According to r²SCAN, MgGeN2 [I-42d, No. 122] has an average volume per atom of 12 Å³ per atom.